Calculated properties

At the PBEsol+U level, monoclinic ordered Ge₀.₂₅Si₀.₇₅O₂ (space group P2/m, #10) shows a conduction-band effective mass of 0.46 m0.

According to PBEsol, cubic ZrBaO₃ (on the lattice of SrZrO3) has a conduction-band effective mass of 0.47 m0.

According to PBE, Ba2ZnAsBi (space group Ima2) (remark: doubtful) has a conduction-band effective mass of 0.52 m0.

At the r²SCAN+rVV10 level, Pb2SnTiO6 (space group R3m) shows a conduction-band effective mass of 0.99 m0.

According to r2SCAN, monoclinic VTa₃N₄O₄ (space group Cm, #8) (on the lattice of Ta3NbN4O4) (remark: doubtful) has a conduction-band effective mass of 2.07 m0.

At the r2SCAN level, LaBi2FeO6 (space group R3) (at 15 GPa) (remark: doubtful) shows a conduction-band effective mass of 4.26 m0.

At the PBE level, BaSrHfZrO6 (space group F-43m) shows a conduction-band effective mass of 0.50 m0.

At the GLLB-SC level, monoclinic Ge₈SSe₃Te₄ (space group Pm, #6) (+2.4% uniaxial strain along [010]) shows a conduction-band effective mass of 0.30 m0.

At the LAK level, rhombohedral ordered Ti₀.₅Zr₀.₅O₂ (space group R3̄m, #166) (at 6 GPa) shows a conduction-band effective mass of 1.08 m0.

At the PBE level, trigonal ordered AlP₀.₅As₀.₅ (space group P3m1, #156) (+3% uniaxial strain along [0001], other dimensions held) shows a conduction-band effective mass of 0.34 m0.

According to r2SCAN, rhombohedral AgNO₃ (space group R3̄c, #167) (remark: doubtful) has a conduction-band effective mass of 3.63 m0.

According to PBEsol, orthorhombic Al₂GaAs₃ (space group Imm2, #44) (at 4.5 GPa) (remark: doubtful) has a conduction-band effective mass of 0.31 m0.